DFT results

Q: What does r²SCAN give for interstitial N at the Si-terminated CoSi2(111)/Ta-terminated WC-type TaN(0001) coincidence interface (Γ = 1/0.86 atoms/nm², 7:12 interface supercell, twisted by 10.9°, TaN lattice strained -2.2% and -2.2%) (remark: not checked against measurements; an idealized interface, with no sites tried inside the TaN; the conductor would break within itself first)?
A: The free-surface segregation energy from an interstitial site in bulk CoSi2 (negative if bound), solute on the CoSi2 fracture surface is -1.20 eV.

Task: estimate the r²SCAN result for the CoSi2(111)/3C-SiC(111) coincidence interface (Si/Si termination) containing interstitial H (Γ = 1/1.10 atoms/nm², 9:13 interface supercell, twisted by 13.9°, SiC lattice strained 1.5% and 1.5%) (remark: not checked against measurements; an idealized interface, with no sites tried inside the SiC; includes a transfer of charge that parted faces wouldn't have).
Answer: E_seg^FS, interstitial solute from bulk CoSi2 to the SiC fracture surface (negative = bound) -2.45 eV

Q: What does r²SCAN give for oxygen incorporated interstitially at the coincidence phase boundary between Si-terminated, (111)-oriented CoSi2 and (0001)-oriented titanium (A = 0.86 nm² per solute, coincidence lattice of 7:12 surface meshes, azimuthal rotation 10.9°, Ti strained by -2.2% and -2.2%) (remark: not checked against measurements; an idealized interface, with no sites tried inside the Ti; the partner has distorted; the fracture surfaces are metastable; the host has moments that may be an artifact; the interface was relaxed in a higher electronic state; the conductor would break within itself first)?
A: The free-surface segregation energy from an interstitial site in bulk CoSi2 (negative if bound), solute on the CoSi2 fracture surface is -1.55 eV.

Task: estimate the r²SCAN result for interstitial F at the coincidence interface of Si-terminated CoSi2(111) with N-terminated wurtzite AlN(000-1) (Γ = 1/1.10 atoms/nm², 9:13 interface supercell, twisted by 13.9°, AlN lattice strained 0.7% and 0.7%) (remark: not checked against measurements; an idealized interface, with no sites tried inside the AlN; a lower, rearranged form isn't counted; a lower, rearranged form on a fracture surface isn't counted; the conductor would break within itself first).
Answer: free-surface segregation energy from an interstitial site in bulk CoSi2 (negative if bound), solute on the CoSi2 fracture surface -4.43 eV

Q: What does r²SCAN give for interstitial H at the coincidence interface of Si-terminated CoSi2(111) with β-Si3N4(0001) (Γ = 1/0.49 atoms/nm², 4:1 interface supercell, twisted by 0°, Si3N4 lattice strained -1.2% and -1.2%) (remark: not checked against measurements; an idealized interface, with no sites tried inside the Si3N4; may not be fully relaxed; the fracture surfaces are metastable)?
A: The free-surface segregation energy from an interstitial site in bulk CoSi2 (negative if bound), solute on the CoSi2 fracture surface is -1.46 eV.